MnRhCoGa in F$\bar{4}$3m, (110) surface plane, 6.2 Å thick film by DFT (PBEsol) -> net spin moment 1.12 Bohr magnetons per atom
CsCeS$_2$ in R$\bar{3}$m, (11$\bar{2}$0) surface plane, 4.2 Å thick film by hybrid DFT (HSE06) -> net spin moment 0.25 Bohr magnetons per atom
FeCo$_5$Ni$_2$ in I4/mmm, (100) surface plane, 8.7 Å thick film by WC -> net spin moment 1.60 Bohr magnetons per atom
VSn$_2$ in P6$_4$22, (0001) surface plane, 12.1 Å thick film by DFT (PBEsol) (remark: doubtful) -> net spin moment 0.13 Bohr magnetons per atom
K$_2$NiO$_2$, film, in (110) orientation,, ~11 Å thick by DFT (r2SCAN) -> net spin moment 0.40 Bohr magnetons per atom
Co$_2$CuAl$_3$ in P4/mmm, (110) surface plane, 10.0 Å thick film by DFT (r2SCAN) -> net spin moment 0.15 Bohr magnetons per atom
TiV3O8 in C222 by AM05 -> net spin moment 0.25 Bohr magnetons per atom
hcp Ni in P63/mmc, (10-11) surface, 9.4 Å film by DFT (PBEsol) -> net spin moment 0.65 Bohr magnetons per atom